Simulation summary

[DFT-r2SCAN] bixbyite In₂O₃, Hᵢ–Va(O) complex, spin magnetic moments of 0 and 1 μB in charge states +3 and +2, respectively (remark: one charge is never the lowest (negative U); the pair isn't bound at some charges): mass-weighted displacement ΔQ between the charge states (+3/+2) = 1.73 amu^½ Å, largest displacement of an atom between the charge states (+3/+2) = 0.08 Å
[transition-state theory with Eckart tunneling on ωB97M-V//ωB97X-D3(BJ)] the gas-phase reaction Si(CH3)3(NHSi(CH3)3) + cyclo[NHSiH2NHSiH2] → Si(CH3)3(cyclo[NSiH2NHSiH2]) + Si(CH3)3(NH2), second reactant: a molecular model of a silazane ring of two Si; surface modeled: silicon nitride (remark: not checked against measurements; a structure keeps a stray imaginary mode): log10 of the rate constant in cm³ molecule⁻¹ s⁻¹ (100 °C, high-pressure limit) = -36.5, log10 of the rate constant in cm³ molecule⁻¹ s⁻¹ (200 °C, high-pressure limit) = -32.3, log10 of the rate constant in cm³ molecule⁻¹ s⁻¹ (300 °C, high-pressure limit) = -29.5, log10 of the rate constant in cm³ molecule⁻¹ s⁻¹ (400 °C, high-pressure limit) = -27.6
[rev-vdW-DF2] the reaction BO* → B* + O* on Al/Rh-terminated RhAl(110) (remark: this method missed its lab check): activation barrier from the adsorbed reactant = 1.82 eV
[LAK on r2SCAN geometries] amorphous InGaZnO4 of low density (4.75 g/cm³), O atom (bonded to 3 In and 1 Ga; to 3 In without the defect; 2.45 Å from the defect) at an O vacancy (charge +2; the missing O was bonded to 1 In, 1 Ga and 1 Zn; nearest metals Ga at 2.1 Å, In at 2.5 Å, Zn at 2.5 Å, In at 3.3 Å and Ga at 3.4 Å) (remark: such values missed their lab check; a learned potential made the glass): quadrupole coupling C_Q of ¹⁷O = 2.22 MHz
[r2SCAN ΔSCF on HSE06 geometries] a-HfO₂/a-SiO₂ stack, Hf atom (bonded to 6 O at 1.97 to 2.63 Å; 5.0 Å into the amorphous HfO2 from the interface) in a stack (remark: atoms' shifts narrowly missed their lab check; one small model of the interface; the frozen core made Hf's shifts 21% too large in test molecules): core-level Hf 4f binding-energy shift (relative to the mean line inside the amorphous HfO2) = -0.29 eV
[r2SCAN+rVV10] methyl-terminated OSG (SiCOH) with Me/Si ≈ 0.67 (Si₂₇C₁₈O₄₅H₅₄ cell), one N2 molecule, lowest-energy interstitial site of one cell, centre 3.12 Å from the nearest pristine host atom, shortest contact with the host N···H 2.66 Å (remark: not checked against measurements; the glass is a bond-switching model): solution energy (from the free gas, negative if bound) = -0.27 eV, zero-point correction to the solution energy = 0.02 eV
[CCSD(T) with measured sublimation enthalpies] reaction IrCp(CO)2(g) + 5/6 O3(g) → Ir(s) + 5/6 CpH(g) + 17/6 CO(g) + 5/6 O2(g): reaction enthalpy at 298 K = -1.50 eV
[rev-vdW-DF2//r2SCAN+rVV10] amorphous SiO2 with 1.4 free OH per nm², etch step (*O)3SiF + HCl(g) → (*O)2SiClF + *OH (HCl breaking the Si-O back bond), at the Si that starts bonded to F at 1.58, O at 1.63, O at 1.63 and O at 1.65 Å, whose 1.65 Å bond breaks, 1.45 nm² cell (remark: not checked against measurements; one patch of a glass that a learned potential made; one site of one small amorphous model; the surface is metastable, as it has a lower form): adsorption energy before reaction (negative if bound) = -0.45 eV